Simulation summary

Compound  Case  Functional  Remark  Result
bare Ru(0001)  reaction [C4H10O3P]H* + Hf(NEtMe)4 → [C4H10O3P]Hf(NEtMe)3* + HNEtMe (Hf(NEtMe)4 = tetrakis(ethylmethylamido)hafnium) at a full inhibitor layer of butylphosphonic acid (bound by BuPO3H2 → PC4H10O3* + ½ H2; 5.7 per nm²), less one molecule per cell,, 1.57 nm² cell, gas at 10 Pa  transition-state theory on rev-vdW-DF2//r2SCAN+rVV10  not checked against measurements; a chelated product may be lower; a higher saddle may lie on the way; a product has no bond to the surface, and might desorb; from a constrained structure, not a true saddle; the reference layer relaxed to a lower form; with estimated vibrations  log10 of the reverse rate constant in s⁻¹ at 250 °C -16.5
pristine Mo(110)  reaction MoCp2H2 → MoH(C5H5)2* + H* (MoCp2H2 = bis(cyclopentadienyl)dihydridomolybdenum), 1.12 nm² cell, gas at 10 Pa  transition-state theory on r2SCAN+rVV10  this method missed its lab check on sticking probabilities; a lower path may exist; the product isn't quite the equation's; the saddle may be that of another motion  log10 of the reverse rate constant in s⁻¹ at 250 °C 2.1
pristine W(110)  reaction Hf(NMe2)4 → C8H23HfN4* + H* (by C-H scission; Hf(NMe2)4 = tetrakis(dimethylamido)hafnium) at a full inhibitor layer of ethanol (bound by EtOH → C2H5O* + ½ H2; 6.7 per nm²), 1.48 nm² cell, gas at 10 Pa  transition-state theory on r2SCAN+rVV10  not checked against measurements; a product has no bond to the surface, and might desorb; an unconfirmed saddle; the inhibitors move aside, over an unknown barrier; with estimated vibrations  log10 of the reverse rate constant in s⁻¹ at 250 °C 2.0
a-Al2O3 (7.2 OH/nm²)  reaction O-H* + MoCl5 → O-MoCl4* + HCl at a full inhibitor layer of acetic acid (bound by AcOH + OH* → C2H3O2* + H2O; 5.4 per nm²), 1.11 nm² cell, gas at 10 Pa  transition-state theory on HSE06-D3(BJ)//r2SCAN+rVV10  not checked against measurements; a higher saddle may lie on the way; a product has no bond to the surface, and might desorb; a surface atom is drawn up, over an unknown barrier; an unconfirmed saddle; one patch of a glass that a learned potential made; other bonds change too; the reference layer relaxed to a lower form; the slab has a lower form; with estimated vibrations  log10 of the reverse rate constant in s⁻¹ at 400 °C 3.6
bare TiN(100)  reaction MoO2Cl2 → MoO2Cl* + Cl* at a full inhibitor layer of acetylacetone (enol) (bound by Hacac → C5H7O2* + ½ H2; 3.4 per nm²), 1.78 nm² cell, gas at 10 Pa  transition-state theory on r2SCAN+rVV10  not checked against measurements; with estimated vibrations  log10 of the reverse rate constant in s⁻¹ at 400 °C 3.2
pristine Cu(111)  reaction Hf(MeCp)2Me(OMe) → Hf(MeCp)2(OMe)* + Me* (Hf(MeCp)2Me(OMe) = methoxo(methyl)bis(methylcyclopentadienyl)hafnium) at a full inhibitor layer of butanethiol (bound by BuSH → C4H9S* + ½ H2; 6.1 per nm²), less one molecule per cell,, 1.48 nm² cell, gas at 10 Pa  transition-state theory on rev-vdW-DF2//r2SCAN+rVV10  not checked against measurements; a lower path may exist; a product has no bond to the surface, and might desorb; a surface atom is drawn up, over an unknown barrier; an unconfirmed saddle; with estimated vibrations  log10 of the reverse rate constant in s⁻¹ at 250 °C 0.2
amorphous Si3N4 with 4.3 NH2 and 4.3 NH per 100 Å² of surface  reaction N-H* + SiH(NMe2)3 → N-SiH(NMe2)2* + HNMe2 (SiH(NMe2)3 = tris(dimethylamino)silane), 1.16 nm² cell, gas at 10 Pa  transition-state theory on rev-vdW-DF2//r2SCAN+rVV10  this method missed its lab check on sticking probabilities; its edge-sharing tetrahedra may be unusually reactive; one patch of a glass that a learned potential made; the slab has a lower form  log10 of the reverse rate constant in s⁻¹ at 250 °C -0.6; lg of the reactive collision probability at the surface at 250 °C -11.7
amorphous HfO2 with 6.7 OH per nm²  reaction [C6H13S]* + Hf(NMe2)4 → NMe2* + [C6H13S]Hf(NMe2)3 (Hf(NMe2)4 = tetrakis(dimethylamido)hafnium) at a full inhibitor layer of hexanethiol (bound by HexSH + OH* → C6H13S* + H2O; 4.2 per nm²), less one molecule per cell,, 1.19 nm² cell, gas at 10 Pa  transition-state theory on r2SCAN+rVV10  not checked against measurements; from a constrained structure, not a true saddle; in the adsorbed product the ligand only bridges to the surface; one patch of a glass that a learned potential made; the constraint may raise the top; with estimated vibrations  log10 of the reverse rate constant in s⁻¹ at 250 °C 9.6
a-SiO2 (4.1 OH/nm²)  reaction O-H* + Hf(OtBu)4 → O-Hf(OtBu)3* + tBuOH (Hf(OtBu)4 = tetrakis(tert-butoxo)hafnium) at a full inhibitor layer of trimethoxy(propyl)silane (bound by Si(nPr)(OMe)3 + H* → SiC5H13O2* + CH4O; 2.8 per nm²), less one molecule per cell,, 1.45 nm² cell, gas at 10 Pa  transition-state theory on ωB97M-V//r2SCAN+rVV10  not checked against measurements; one patch of a glass that a learned potential made; the slab has a lower form; with estimated vibrations  log10 of the reverse rate constant in s⁻¹ at 250 °C 9.2; lg of the reactive collision probability at the surface at 250 °C -15.9
bare C54-phase TiSi2(001)  reaction Hf(NMe2)4 → C8H23HfN4* + H* (by C-H scission; Hf(NMe2)4 = tetrakis(dimethylamido)hafnium) at a full inhibitor layer of butanal (bound by butanal → C4H7O* + H*; 3.8 per nm²), 1.57 nm² cell, gas at 10 Pa  transition-state theory on r2SCAN+rVV10  not checked against measurements; a product has no bond to the surface, and might desorb; an unconfirmed saddle; the inhibitors move aside, over an unknown barrier; the slab has a lower form; with estimated vibrations  log10 of the reverse rate constant in s⁻¹ at 250 °C 11.6